Calculated properties

At the rev-vdW-DF2 level, Bi₂La₂LuPSbY in Pm, No. 6 shows a mean atomic volume of 31.0 Å^3/atom.
According to PBEsol, AlF₆Sc in R3̄, No. 148 has a ρ of 2.776 g/cc, a mean nearest-neighbor separation of 1.834 Å, a cell length a of 5.398 Å, a c-axis lattice parameter of 13.22 Å, a mean nearest-neighbour (NN) distance of aluminum for a coordination number of 6 of 1.809 Å and a mean nearest-neighbour (NN) distance of scandium for a coordination number of 6 of 2.008 Å.
According to LDA (VWN), HfZrIn in P4/nmm (-3.6% biaxial strain in the (110) plane) has a density of states N(E) averaged over approximately EF ± 0.2 eV of 0.860 states/eV per atom.
At the r2SCAN+D3(BJ)-ATM level, Cs2OsO2F4 in C2/m (remark: without LO-TO splitting) shows a highest-frequency Γ mode without LO–TO splitting of 950 cm⁻¹.
At the r²SCAN level, AgSn2Sb in R3m shows a bulk resistivity × MFP, basal plane of 16.06 10⁻¹⁶ Ω m² and a (ρλ)_c of 7.094 10⁻¹⁶ Ω m².
At the HISS level, CsO₃RbSn₂ in R3̄m, No. 166 (-1.6% biaxial strain in the (10-10) plane) shows a wavenumber of the lowest-lying optical phonon at the Brillouin zone centre (negative if imaginary) of 51.18 cm⁻¹.
According to r²SCAN, GeLa₂Ni₃ in P6̄m2, No. 187 has a (ρλ)_c of 35.36 10⁻¹⁶ Ω m².
According to PBEsol, Cd3ZnS3Te in P3m1 (+3% biaxial strain in the (0001) plane) has a mean atomic volume of 26.3 Å^3/atom.